At the RPBE ΔSCF on r2SCAN+rVV10 geometries level, a surface Ti atom (bonded to 5 N, and to 2 C of the adsorbate; 0.1 Å below the adsorbate-free surface's top heavy atom; one of 2 alike) beside intact adsorbed pyridine on pristine TiN (100) facet (surface concentration Γ = 0.86 nm⁻²) (remark: its lab check passed, but had no case like this; its calibration, in a metal, may not carry over) shows a core-level Ti 2p3/2 binding energy (from the Fermi level, calibrated to one measured line) of 454.84 eV.
At the PBEsol ΔSCF on r2SCAN+rVV10 geometries level, a surface Ti atom (bonded to 8 Si, and to F of the adsorbate; 0.1 Å above the adsorbate-free surface's top heavy atom) beside reacted WF6 (split into F4W (on Si and Ti), F (on Si and Ti) and F (on Ti)) on clean C54-TiSi₂(001) (surface concentration Γ = 0.64 nm⁻²) (remark: its lab check passed, but had no case like this; the thin slab distorts; the surface is metastable, as it has a lower form; its calibration, in a metal, may not carry over; other products may be lower) shows a core-level Ti 2p3/2 binding energy (from the Fermi level, calibrated to one measured line) of 454.11 eV.